Calculated properties

| crystal | space group | system | functional | remark | vacuum work function [eV] |
|---|---|---|---|---|---|
| SrAuIn | Pnma | (010) surface, 7.1 Å film | HSE06 | - | 3.08 |
| EuCo2P2 | I4/mmm | (101)-oriented surface, 10.6 Å thick film | r²SCAN | - | 4.58 |
| Fe2AlB2 | P4/mbm | (100)-oriented surface, 8.3 Å thick film | r²SCAN | doubtful | 4.70 |
| BaPt2Al2 | P4/nmm | (100)-oriented surface, 4.4 Å thick film | r²SCAN | - | 3.01 |
| LaRhPdSbAs | - | film with its surfaces parallel to the (100) planes, ~9 Å thick, indexed on the ordered crystal's axes | LDA | - | 4.37 |
| Zr4TiIn3 | I4/mmm | (100)-oriented surface, 10.8 Å thick film | r2SCAN+SOC | - | 3.85 |
| ZrRhAg2 | I4/mmm | (100) surface, 5.7 Å film | r²SCAN | - | 4.38 |
| Pd2Au3In8 | Cmmm | (010) surface, 13.0 Å film | r²SCAN | - | 4.36 |
| Nb7Rh6 | R-3m | (10-11)-oriented surface, 13.3 Å thick film | HSE06 | - | 4.19 |
| α-TiPt | - | (110)-oriented surface, 5.9 Å thick film | r²SCAN | - | 4.21 |
| YPt2GaSi | P4/nmm | (100)-oriented surface, 4.1 Å thick film | PBEsol | - | 3.98 |
| LaPd5Al2 | I4/mmm | (100)-oriented surface, 8.3 Å thick film | HSE06 | - | 3.96 |
| orthorhombic Ti3Sn | - | (110)-oriented surface, 15.0 Å thick film | PBEsol | doubtful: this method may have relaxed the cell to another structure than the given one | 4.39 |
| AuCuSi | F-43m | (110)-oriented surface, 8.1 Å thick film | vdW-DF3-opt1 | doubtful | 4.85 |
| Sc2RuZn2 | I4/mmm | (101)-oriented surface, 12.6 Å thick film | r2SCAN+SOC | - | 3.08 |
| CaPd4Bi2 | P4_2/mnm | (100)-oriented surface, 4.0 Å thick film | PBEsol | - | 4.32 |